{"compound": "B_Si defect coordinated to 2 Ge and 2 Si at site 2 in plane 3 of Si0.5Ge0.5/a-Ti0.62(Si,Ge)0.38 junction sample 1", "method": "a tunnelling model on HSE06 + spin-orbit coupling", "log10(contact resistivity in ohm-cm²)": -9.29}
{"compound": "Ga_Si defect coordinated to 2 Ge and 2 Si at site 2 in plane 2 of Si0.5Ge0.5/a-Ti0.50(Si,Ge)0.50 junction sample 3", "method": "a tunnelling model on HSE06 + spin-orbit coupling", "log10(contact resistivity in ohm-cm²)": -9.00}
{"compound": "phosphorus interstitial at site 3 (4 Ti and 4 Si neighbours) in an amorphous Ti0.50Si0.50 contact layer on silicon (sample 17)", "method": "a tunnelling model on HSE06 + spin-orbit coupling", "log10(contact resistivity in ohm-cm²)": -8.90}
{"compound": "phosphorus dopant replacing silicon at site 1 of plane 1, next to 1 Ti, 1 Ge and 2 Si atoms, at the interface between Si0.5Ge0.5 and amorphous Ti0.50(Si,Ge)0.50 (sample 3)", "method": "a tunnelling model on HSE06 + spin-orbit coupling", "log10(contact resistivity in ohm-cm²)": -8.88}
{"compound": "silicon contacted by amorphous Ti0.50Si0.50 (sample 14) with B in place of Si at site 4 of plane 3 (4 neighboring Si atoms)", "method": "a tunnelling model on HSE06 + spin-orbit coupling", "log10(contact resistivity in ohm-cm²)": -8.91}